Calculated properties

formula, symmetry, theory, result
Zn5La4P, Pmmn, r²SCAN, density 6.01 g cm⁻³; signed distance to the hull of all other phases (positive above) 38 meV per atom; atomisation energy per atom 3.28 eV/atom; DOS(EF) 0.83 per eV per atom
IrCo6, C2/c, r²SCAN, density 11.44 g cm⁻³; signed distance to the hull of all other phases (positive above) 19 meV per atom; atomisation energy per atom 5.05 eV/atom; DOS(EF) 0.77 per eV per atom
LaSr, P-3, r²SCAN, density 3.99 g cm⁻³; atomisation energy per atom 2.83 eV/atom; DOS(EF) 0.97 per eV per atom
CoNbB, Pmma, r²SCAN, density 8.14 g cm⁻³; signed distance to the hull of all other phases (positive above) 17 meV per atom; atomisation energy per atom 6.33 eV/atom; DOS(EF) 0.27 per eV per atom